DFT results

Task: estimate the HSE06 ΔSCF on r2SCAN+rVV10 geometries result for a Cl atom (bonded to B, and to Si of the surface; one of 3 alike) of intact adsorbed BCl3 on clean β-Si3N4(0001) surface (coverage 0.67 × 10¹⁴ cm⁻²) (remark: not checked against measurements; the surface is metastable, as it has a lower form; at best metastable, as a reacted form is lower).
Answer: ΔBE(Cl 2p3/2) vs. Cl bonded to B in BCl3(g) -0.17 eV

Q: What does HSE06 on r2SCAN geometries give for a Zn atom (bonded to 4 O; 3.55 Å from the defect) at an O vacancy holding one H (charge +1; as H on metal; the missing O was bonded to 1 Ga and 2 Zn; nearest metals Zn at 1.8 Å, Zn at 2.6 Å, Ga at 3.5 Å, Zn at 3.6 Å and Zn at 3.6 Å) in glassy InGaZnO4 (remark: such values missed their lab check; a learned potential made the glass; includes a lasting rearrangement of the glass)?
A: The ⁶⁷Zn C_Q is 37.2 MHz.

Q: What does transition-state theory with Eckart tunneling on PW6B95-D3(BJ)//ωB97X-D3(BJ) give for the gas-phase silylation Nb(CH3)3Cl2 + Si2H6 → Nb(SiH3)(CH3)3Cl + SiH3Cl (remark: not checked against measurements)?
A: The log10(k_∞/cm³ molecule⁻¹ s⁻¹) at 100 °C is -37.0, the log10(k_∞/cm³ molecule⁻¹ s⁻¹) at 200 °C is -32.4, the log10(k_∞/cm³ molecule⁻¹ s⁻¹) at 300 °C is -29.4 and the log10(k_∞/cm³ molecule⁻¹ s⁻¹) at 400 °C is -27.3.

Q: What does harmonic transition-state theory on rev-vdW-DF2 give for the reaction Rh(PF3)* → Rh* + PF3* on Rh(111) (remark: this method missed its lab check on barriers)?
A: The log10 k_f(200 °C) in s⁻¹ is 10.9, the log10 k_f(300 °C) in s⁻¹ is 11.2, the log10 k_f(400 °C) in s⁻¹ is 11.3 and the log10 k_b (s⁻¹ per site, unit coverages) at 300 °C is 10.6.

Task: estimate the r2SCAN+rVV10 result for a surface Mo atom (bonded to H and 10 Mo, and to C of the adsorbate; level with the adsorbate-free surface's top heavy atom; one of 2 alike) beside reacted SiMe2(NMe2)2 (split into C5H15N2Si (on Mo) and CH3 (on Mo)) on bare Mo(110) (coverage 0.89 per nm²) (remark: other products may be lower).
Answer: molybdenum–hydrogen bond length 2.02 Å, Mo-Mo bond length (min) 2.65 Å, d_max(Mo–Mo) 3.16 Å and substrate–adsorbate bond distance d(Mo–C) 2.36 Å

Q: What does r2SCAN+rVV10 give for tBuOH adsorbed on amorphous SiO2 with 4.1 OH per nm² (coverage 0.69 per nm², intact) (remark: one small patch, and a learned potential made the glass; the surface is metastable, as it has a lower form)?
A: The shortest O-H···O hydrogen bond length, from surface H to acceptor O is 1.70 Å, the largest C-O bond length change, adsorbed minus free molecule is 0.042 Å and the largest Δd(C-C) on adsorption is -0.010 Å.

Task: estimate the HSE06 on r2SCAN geometries result for the deformation-type intrinsic stacking fault (I2) on (0001) in indium(III) arsenide [No. 186].
Answer: electron potential energy discontinuity at the fault, positive if higher on the cation-face side -0.025 eV

Q: What does r2SCAN give for an In atom (bonded to 5 O and 1 H; to 6 O without the defect; 1.90 Å from the defect) at an O vacancy holding one H (charge +1; as H on metal; the missing O was bonded to 2 In and 1 Ga; nearest metals In at 2.0 Å, In at 2.2 Å, Ga at 2.9 Å, In at 3.3 Å and In at 3.9 Å) in amorphous oxide with a metal composition of In:Ga:Zn = 4:1:1 (remark: such values missed their lab check, which had only other elements; a learned potential made the glass; includes a lasting rearrangement of the glass)?
A: The C_Q(¹¹⁵In) is -159 MHz and the asymmetry η_Q of the quadrupole coupling tensor is 0.77.

Q: What does optB88-vdW//rev-vdW-DF2 give for C2H2 on Ru(0001) (remark: the same calculation in rev-vdW-DF2 missed its lab check)?
A: The ΔE_ads (negative for stable adsorption) is -3.00 eV and the formation energy referenced to gas-phase CH4 and H2 is 1.43 eV.

Q: What does r2SCAN give for scandium digermanide [No. 63] (structure optimized with r2SCAN, axes chosen so that b > a > c)?
A: The average Fermi velocity is 8.20 ×10⁵ m/s.

Task: estimate the ωB97M-V without VV10//ωB97X-D3(BJ) result for gaseous BeI (name: beryllium monoiodide) (remark: not checked against measurements).
Answer: α_iso (static, electronic) 9.20 Å³

Task: estimate the r2SCAN+rVV10 result for the Al(111) surface carrying 4.8 adsorbed hydrogen atoms per nm², with no termination before adsorption (in-plane supercell area: 0.83 nm2) (remark: a rebuilt layer, which a real surface needn't reach).
Answer: pre-modification mean Bader charge, lifted surface Al bonded to 3 added H 0.01 e, post-modification mean Bader charge, lifted surface Al bonded to 3 added H 2.00 e, Al–Al distance prior to modification, averaged over the intact back bonds of a lifted surface Al that ends up bound to 3 added H 2.820 Å and ⟨d_Al–Al⟩ of intact back bonds on the modified surface (lifted surface Al bearing 3 added H) 2.611 Å

Task: estimate the DLPNO-CCSD(T)/CBS//B3LYP-D4 plus ωB97M-V/SMD solvation result for the reaction NH3 + Si(OH)3(N(SiH3)2) → Si(OH)3(NH2) + SiH3(NHSiH3) in aqueous solution (1 M in pure H2O, no dissociation, no explicit solvent waters) (remark: checked against only a few measurements).
Answer: free energy of reaction ΔG_r (T = 25 °C) 5.5 kJ/mol

Task: estimate the RPBE//rev-vdW-DF2 result for the formation of surface-bound cyclopentadiene (C5H6) and H from adsorbed cyclo[CH2CH2CHCHCH] on the Si termination of NbSi2(10-12) (remark: the surface itself rearranges; the barrier may be far too high, as the path may not begin at the reactant's lowest pose).
Answer: activation energy from the adsorbed reactant 1.51 eV

Q: What does BEEF-vdW on rescaled rev-vdW-DF2 geometries give for Nb in place of one Al atom in the top plane of the Al-terminated RuAl(100) surface (remark: the same calculation in rev-vdW-DF2 missed its lab check on pure metals; run without spin, though it may be magnetic)?
A: The Nb_Al defect formation energy with chemical potentials from solid Nb and solid Al is 0.99 eV and the energy of the impurity at this site relative to the same kind of site 5.8 Å deep (negative means more stable here) is 1.12 eV.

Q: What does optB88-vdW give for O3 adsorbed on a bare TiSi2 (C54) (001) slab (coverage 0.64 per nm², reacted: split into 3 × O (on Si and Ti), 2 O-O bonds opened) (remark: may include a relaxation of the slab itself; the thin slab distorts; the surface is metastable, as it has a lower form)?
A: The d_min(O_ads-Ti_surf) is 1.87 Å.

Q: What does r2SCAN+rVV10 give for an Au-for-W substitution in 2H-tungsten disulphide (remark: this charge state isn't settled)?
A: The gold Bader net charge at a total defect charge of -2 is 0.25 e.

Q: What does optB88-vdW//rev-vdW-DF2 give for the reaction MoI4* + H* → MoI3* + HI* on Si-terminated tetragonal MoSi2(112) (remark: the same calculation in rev-vdW-DF2 missed its lab check; close to its periodic image, so may depend on the cell's size; further bonds break past the saddle)?
A: The E_act vs. separately adsorbed reactants is 1.71 eV.

Q: What does a collision-limit estimate on PBE0-D3(BJ) give for the gas-phase reaction YPh3 → YPh2 + Ph (remark: not checked against measurements)?
A: The log10 of the upper limit to the high-pressure-limit rate constant (s⁻¹) at 200 °C is -16.2, the log10 of the upper limit to the high-pressure-limit rate constant (s⁻¹) at 300 °C is -10.0 and the log10 of the upper limit to the high-pressure-limit rate constant (s⁻¹) at 400 °C is -5.6.

Task: estimate the r2SCAN+rVV10 result for the reaction SiCl2* → SiCl* + Cl* (decomposition of an adsorbed fragment; the group's Cl moves to a surface Si atom that is two bonds from its site) bridging the two atoms of one dimer (Si and Si) on otherwise clean Si0.5Ge0.5(001)-2×1, strained to the lattice of Si (−2.0%) (2.36 nm² cell) (remark: one random arrangement of the alloy).
Answer: R(Cl-Si) in the transition-state geometry, new bond 2.25 Å, d(Si–Cl) at the TS (bond cleaved) 2.58 Å and lower bound on the TS imaginary frequency 79 cm^-1

Q: What does r2SCAN+rVV10//rev-vdW-DF2 give for SiHF on W(110) (remark: the same calculation in rev-vdW-DF2 missed its lab check)?
A: The reaction energy to form it from the gases HF, SiH4 and H2 is -3.42 eV.

Task: estimate the r2SCAN result for an In atom (bonded to 6 O; to 5 O without the defect; 3.74 Å from the defect) at an O vacancy (charge +2; the missing O was bonded to 4 In; nearest metals In at 2.1 Å, In at 2.3 Å, In at 2.7 Å, In at 2.9 Å and In at 3.2 Å) in amorphous oxide with a metal composition of In:Ga:Zn = 10:1:1 (remark: such values missed their lab check, which had only other elements; a learned potential made the glass).
Answer: C_Q(¹¹⁵In) -317 MHz and asymmetry η_Q of the quadrupole coupling tensor 0.67

Task: estimate the PBE0-D3(BJ) result for gaseous ZrF4(PMe3).
Answer: coordination bond length Zr-F, central atom to ligand 1.915 Å, coordination bond length Zr-P, central atom to ligand 2.873 Å, q_IAO of the central Zr 1.85 e and atoms-in-molecules (AIM) charge of the central Zr atom 2.75 e

Q: What does DD-RSH-CAM give for a Hf-for-Pb substitution in tetragonal PTO (remark: spin-orbit coupling matters here, and is left out; less sure for a partly filled d or f shell)?
A: The (+2/+1) CTL above the VBM is 2.67 eV and the (+2/+1) CTL below the CBM is 1.21 eV.

Task: estimate the LDA on rescaled PBEsol geometries result for the (3 3 -1) face of nickel monoaluminide [No. 221] (miscut from (110), not reconstructed, second most favorable edge in PBEsol at the middle of the chemical potential range, most undercoordinated atom Ni with 7 neighbors, 0.5 Al atoms per period short of the bulk-plus-terrace count) (remark: not checked against measurements).
Answer: work function φ 4.9 eV

Task: estimate the binary-encounter-Bethe (BEB) theory on Hartree-Fock orbitals with an ωB97M-V threshold result for gaseous SiH3(CH2tBu) (name: (neopentyl)silane) (remark: not checked against measurements).
Answer: k_ion (Maxwellian electrons, k_BT = 2 eV) 2.4e-16 m³/s, k_ion (Maxwellian electrons, k_BT = 3 eV) 2.5e-15 m³/s, k_ion (Maxwellian electrons, k_BT = 5 eV) 1.9e-14 m³/s and k_ion (Maxwellian electrons, k_BT = 10 eV) 1.1e-13 m³/s

Task: estimate the transition-state theory on HSE06-D3(BJ)//r2SCAN+rVV10 result for the etch step H2O2(g) → H2O (near the surface, with no covalent bond to it) + O (on a further Si and a further Si), with the surface's Si-Si parted (the first reaction of H2O2 near the Si-Ge back bond of (*Ge)2(*GeH)SiH; Ge in place of three of the site's Si neighbours) on Si(100)-(2×1), with one H on each dimer atom (1.18 nm² cell) (remark: r2SCAN+rVV10 missed its lab check on barriers; another bond may react more easily).
Answer: log10 of the reaction rate per free site (s⁻¹) from the gas at 1 Torr and 25 °C -12.8, log10 of the reaction rate per free site (s⁻¹) from the gas at 1 Torr and 250 °C -6.3, log10 of the reaction rate per free site (s⁻¹) from the gas at 1 Torr and 600 °C -2.7, log10 of the unimolecular rate constant in s⁻¹ at 25 °C, adsorbed state to transition state -6.4, log10 of the unimolecular rate constant in s⁻¹ at 250 °C, adsorbed state to transition state 1.5 and log10 of the unimolecular rate constant in s⁻¹ at 600 °C, adsorbed state to transition state 5.8

Task: estimate the r2SCAN on r2SCAN+rVV10 geometries result for intact adsorbed iPrOH on bare AlN (10-10) substrate (coverage 1.08 × 10¹⁴ cm⁻²) (remark: at best metastable, as a reacted form is lower).
Answer: adsorbate-induced VL shift vs. the surface before adsorption -1.20 eV

Task: estimate the B2GP-PLYP-D3(BJ)//ωB97X-D3(BJ) result for the gas-phase ion-pair formation e⁻ + BMe(OMe) → B(OMe)⁺ + CH3⁻ + e⁻ (remark: not checked against measurements).
Answer: thermochemical reaction threshold ΔE(0 K) 11.27 eV

Q: What does r2SCAN+rVV10 give for SiHCl3 adsorbed on Ir(111)-(2×2)-O with 0.25 ML O in fcc hollows (molecular adsorption, coverage 0.98 nm⁻²) (remark: not checked against measurements; partly dissociated, with a bond stretched by over 18%; at best metastable, as a reacted form is lower in r2SCAN+rVV10)?
A: The binding energy to the surface (negative if bound) is -1.23 eV.

Task: estimate the HSE06 on r2SCAN+rVV10 geometries result for Ga-Ta co-doped Pbcn HfO2 (12.5 cat.% Ga, 12.5 cat.% Ta) (fully relaxed, single Hf24Ga4Ta4O64 SQS) (remark: not checked against measurements).
Answer: highest occupied electronic level measured from that of the polar Pca2_1 structure, with energies lined up at the anions -0.29 eV and conduction band minimum relative to that of the polar Pca21 phase (aligned at the anions) -0.17 eV

Q: What does rev-vdW-DF2 give for Ni atom adsorbed on the surface of a freestanding 1T-SnSe2 monolayer (remark: not checked against measurements)?
A: The formation enthalpy of the neutral defect with respect to fcc Ni is 0.08 eV.